[VASP (PBEsol)] 4H-SiC crystal grown in hydrogen (10^−1 bar, 1200 °C, anion share 1) with Al incorporated at 10^17.5 cm⁻³ and then heat-treated at 1200 °C (remark: hydrogen from H2 or its compound with the anion, whichever gives it the lower chemical potential; an upper limit): log₁₀ of the concentration of compensating charges in cm⁻³ = 12
[r²SCAN] lanthanum gold silicide (La₂AuSi) (space group Amm2, #38): net spin moment = 0.00 μB/atom
[PBE] titanium indium boride (Ti₂InB₂) (space group P-6m2, #187): net spin moment = 0.00 μB/atom
[HSE06] ordered Na₀.₅Li₁.₅Se (space group P-4m2, #115): computed direct gap Eg^dir = 3.85 eV, crystal density = 2.79 g cm⁻³, E_compound − E_competing phases = 50 meV/atom
[r²SCAN] BaSr3Al8 (space group P4mm), interstitial H: H binding energy (one added atom) = 0.40 eV, effective volume of one added hydrogen atom = 1.8 Å^3, total magnetic moment of the cell with one extra H atom relative to the pristine cell = 0.00 μB
[PET-MAD corrected by r²SCAN, by classical dynamics] potassium lanthanum fluoride (KLaF₄) (space group P4/mmm, #123), element: F, temperature: 800, vacancies: 0 (remark: an upper limit): log₁₀ F tracer diffusivity (or upper bound) in the defect-free crystal at 800 K from MD with a DFT-corrected potential = -7.22 cm²/s, base-10 logarithm of the partial ionic conductivity of fluorine at 800 K with no defects introduced (value or upper bound) = -2.11 log₁₀ of S/cm
[our DFT code and PySCF (cRPA)] Cs2NaScCl6:Cr³⁺: ²E doublet excited-state energy = 1.248 eV, ⁴T_2 absorption = 1.028 eV, photon energy of the emitted light = 0.852 eV
[HSE06] UTaO₅F (space group P2₁/m, #11): computed direct gap Eg^dir = 3.72 eV
[r²SCAN] KSbO3 (space group R-3): computed band-gap energy = 3.60 eV
[r²SCAN] NpGa2Si (space group Cmcm): maximum atomic magnetic moment μ_max = 3.62 μB, saturation magnetization = 0.00 T, modulus of the electron spin polarization P(EF) = 0.0 %, energy of the lowest non-ferromagnetic order relative to the ferromagnetic state = -15 meV per magnetic atom
[r²SCAN] intermetallic Lu₅Pt₂Sn (space group I4/mcm, #140): net spin moment = 0.00 μB/atom
[r²SCAN+rVV10] PbGeO3 (space group R-3): enthalpy of formation = -1.68 eV/atom
[r²SCAN] TiN: the TiN(001) surface with 2 O, 1 W and 3 H added, structure db5776: E − E_start = -9.75 eV
[r²SCAN] MgNb2O6 (space group P-31m): net spin moment = 0.00 μB/atom
[r²SCAN+rVV10] lithium tantalum oxide (Li₃TaO₄) (space group I4/mmm, #139): enthalpy of formation = -2.69 eV/atom
[TASK] Li₂Al₃SbO₈ (space group R-3m, #166): computed band-gap energy = 5.03 eV
[r²SCAN] LaTeBr (space group Pnma): crystal density = 6.23 g cm⁻³, E_compound − E_competing phases = 8 meV/atom, cohesive energy = 4.58 eV/atom
[PBEsol] sodium lutetium oxide (NaLuO₂) (space group C2/m, #12): crystal density = 7.53 g cm⁻³
[PBE] rock-salt SnAs (space group Fm-3m, #225), (100)-oriented surface: WF = 4.26 eV
[DD-r²SCANH with spin-orbit coupling] actinium scandium oxide (AcScO₃) (space group R-3c, #167): computed band-gap energy = 6.60 eV
[r²SCAN] thulium copper silicide (TmCu₂Si₂) (space group I4/mmm, #139): enthalpy of formation = -0.61 eV/atom
[r²SCAN] holmium palladium silicide (HoPd₂Si₂) (space group I4/mmm, #139) (remark: 4f moments left out): net spin moment = 0.00 μB/atom
[PBE] rhodium boride (Rh₂B) (space group I4/mcm, #140): crystal density = 10.56 g cm⁻³, E_compound − E_competing phases = 153 meV/atom, cohesive energy = 6.03 eV/atom, electronic density of states at the Fermi level N(EF) = 1.25 per eV per atom
[LDA] samarium technetium iridium phosphide (SmTcIrP₂) (space group P4/nmm, #129): cell volume per atom = 15.9 Å3/atom